Simulation summary

Crystal & Symmetry & System & Functional & Remark & Result \\
\hline
Al6 Au1 Si4 Y2 & R-3m, #166 & (0001) surface, terminated by Al over Si & r2SCAN & - & vacuum work function 4.14 eV \\
Pd1 Sn3 Sr1 & I4mm, #107 & (112) surface, terminated by Sn over SrSn2 & r2SCAN & - & vacuum work function 3.90 eV \\
B12 Cl1 Cs3 H12 & R-3m, #166 & (01-12) surface, terminated by a half layer of Cs2H4 over H, from the bulk band edges & HSE06 & - & ionization potential 6.41 eV \\
TbAsSe & Pnma & (010) surface, ending in TbAsSe over TbAsSe & r2SCAN & - & shift of the outer Tb atoms toward the vacuum, relative to the slab midplane -0.30 angstrom; shift of the outer As atoms toward the vacuum, relative to the slab midplane -0.01 angstrom; shift of the outer Se atoms toward the vacuum, relative to the slab midplane 0.30 angstrom \\
Nb2 O4 Sr1 & Pbcm, #57 & V_O, Wyckoff position 4d (0.49, 0.65, 0.25) & r²SCAN with HSE06 band edges & - & photoluminescence linewidth at room temperature for recombination of a valence-band hole with the defect in charge state -1 0.32 eV \\
Ba2CaBi2 & Cmc21 & Bi vacancy, site 4a at 0 0.18 0.74 & r²SCAN+rVV10 with HSE06 band edges & - & (2+/+) CTL above the VBM 0.52 eV; (2+/+) CTL below the CBM 0.84 eV; (+/0) CTL above the VBM 1.17 eV; (+/0) CTL below the CBM 0.19 eV \\
C10H14Cl4CoN4 & C2/c, #15 & - & r²SCAN+rVV10 & - & E_f -0.31 eV/atom \\
Ca2 Fe7 O11 & C2/m, #12 & (001) surface, terminated by CaO over O and Fe, from the bulk band edges & r2SCAN & - & ionization potential 2.43 eV \\
Hf1 Ir1 Sn1 & P-62m, #189 & (10-10) surface, terminated by Hf over Ir & r2SCAN & - & shift of the outer Hf atoms toward the vacuum, relative to the slab midplane -0.25 angstrom \\
Mn1 Nb2 Se4 & C2/m, #12 & (100) surface, terminated by a half layer of Mn over Se & r2SCAN & - & shift of the outer Mn atoms toward the vacuum, relative to the slab midplane -0.47 angstrom \\
VMo0.75P0.25O5 & P4/n, #85 & substitutionally disordered alloy & r²SCAN+U+rVV10 & - & enthalpy of mixing 20.0 meV atom⁻¹; alloy interaction parameter 0.748 eV per shared site; spin magnetisation per atom 0.00 μ_B/atom; density 4.07 g/cm^3; excess volume relative to Vegard's law 0.5 % \\
Cu2MoS4 & P-42m & Ta on Mo's site, in the growth that favours it most & r²SCAN+rVV10 with HSE06 band edges & - & formation energy for EF in the middle of the band gap 0.29 eV \\
orthorhombic perovskite SrHfO3 & Pnma, #62 & - & r²SCAN with HSE06 band edges & - & p-type doping limit above the VBM 0.97 eV; EC − EF at the n-type dopability limit 0.08 eV \\
BaMo(PO4)2 & P-1 & (110) surface, ending in O over O, from the bulk band edges & HSE06 & - & ionization potential 6.84 eV \\
Ag1 Rb1 Se4 & P212121, #19 & V_Rb, in the growth environment that most promotes this defect & r²SCAN+rVV10 with HSE06 band edges & further charges may be stable & formation energy (charge 0, Fermi level at VBM) 1.46 eV; formation energy (charge -1, Fermi level at VBM) 1.58 eV \\
Ba6Mg7F26 & Immm & (123) surface, ending in half a plane of F over F, 2 F, F, half a plane of F and MgF5 & r2SCAN & - & surface formation energy 0.66 J m-2 \\